Simulation summary

the reaction CHCO* → CHC* + O* on Rh(211) by harmonic transition-state theory on rev-vdW-DF2 (remark: this method missed its lab check on barriers) -> base-10 logarithm of the forward reaction rate constant in s⁻¹ at 200 °C -1.7, base-10 logarithm of the forward reaction rate constant in s⁻¹ at 300 °C 0.9, base-10 logarithm of the forward reaction rate constant in s⁻¹ at 400 °C 2.7, log10 k_b (s⁻¹ per site, unit coverages) at 300 °C -2.4
the reaction PFO* → PO* + F* on Ru(0001) by harmonic transition-state theory on r²SCAN+rVV10//rev-vdW-DF2 (remark: the same calculation in rev-vdW-DF2 missed its lab check on barriers) -> base-10 logarithm of the forward reaction rate constant in s⁻¹ at 200 °C 3.3, base-10 logarithm of the forward reaction rate constant in s⁻¹ at 300 °C 5.1, base-10 logarithm of the forward reaction rate constant in s⁻¹ at 400 °C 6.4, log10 k_b (s⁻¹ per site, unit coverages) at 300 °C 5.6
dissociation step *MoO2(C2H5)I → *MoO2I + *C2H5 on the (110) facet of Mo by harmonic transition-state theory on optB88-vdW//rev-vdW-DF2 (remark: the same calculation in rev-vdW-DF2 missed its lab check on barriers) -> base-10 logarithm of the forward reaction rate constant in s⁻¹ at 200 °C 8.4, base-10 logarithm of the forward reaction rate constant in s⁻¹ at 300 °C 9.1, base-10 logarithm of the forward reaction rate constant in s⁻¹ at 400 °C 9.7
dissociation of adsorbed CHC(O)CF2O into adsorbed CHC(O)CFO and F on Cu(111) by harmonic transition-state theory on optB88-vdW//rev-vdW-DF2 (remark: the same calculation in rev-vdW-DF2 missed its lab check on barriers) -> base-10 logarithm of the forward reaction rate constant in s⁻¹ at 200 °C 11.6, base-10 logarithm of the forward reaction rate constant in s⁻¹ at 300 °C 11.8, base-10 logarithm of the forward reaction rate constant in s⁻¹ at 400 °C 11.9, log10 k_b (s⁻¹ per site, unit coverages) at 300 °C 5.4
dissociation of adsorbed SiCl2 into adsorbed SiCl and Cl on Ir(111) by harmonic transition-state theory on r²SCAN+rVV10//rev-vdW-DF2 (remark: the same calculation in rev-vdW-DF2 missed its lab check on barriers) -> base-10 logarithm of the forward reaction rate constant in s⁻¹ at 200 °C 10.6, base-10 logarithm of the forward reaction rate constant in s⁻¹ at 300 °C 11.0, base-10 logarithm of the forward reaction rate constant in s⁻¹ at 400 °C 11.3, log10 k_b (s⁻¹ per site, unit coverages) at 300 °C 7.7, log10 of the reactive sticking probability at 300 °C 0.0
Rh(C2H5)(CO)2* → Rh(CO)2* + C2H5* on Al/Rh-terminated RhAl(110) by harmonic transition-state theory on r²SCAN+rVV10//rev-vdW-DF2 (remark: the same calculation in rev-vdW-DF2 missed its lab check on barriers) -> base-10 logarithm of the forward reaction rate constant in s⁻¹ at 200 °C 6.3, base-10 logarithm of the forward reaction rate constant in s⁻¹ at 300 °C 7.5, base-10 logarithm of the forward reaction rate constant in s⁻¹ at 400 °C 8.3, log10 k_b (s⁻¹ per site, unit coverages) at 300 °C 4.7
elementary step *CH2 → *CH + *H on tetragonal-phase MoSi2(110) with mixed Mo/Si termination by harmonic transition-state theory on rev-vdW-DF2 (remark: this method missed its lab check on barriers) -> base-10 logarithm of the forward reaction rate constant in s⁻¹ at 200 °C 12.0, base-10 logarithm of the forward reaction rate constant in s⁻¹ at 300 °C 12.2, base-10 logarithm of the forward reaction rate constant in s⁻¹ at 400 °C 12.4, log10 k_b (s⁻¹ per site, unit coverages) at 300 °C 6.6
C2H5(ads) → CH3(ads) + CH2(ads) on NbSi2(10-12) with Si termination by harmonic transition-state theory on optB88-vdW//rev-vdW-DF2 (remark: the same calculation in rev-vdW-DF2 missed its lab check on barriers; the surface itself rearranges) -> base-10 logarithm of the forward reaction rate constant in s⁻¹ at 200 °C -6.1, base-10 logarithm of the forward reaction rate constant in s⁻¹ at 300 °C -2.7, base-10 logarithm of the forward reaction rate constant in s⁻¹ at 400 °C -0.3, log10 k_b (s⁻¹ per site, unit coverages) at 300 °C -4.4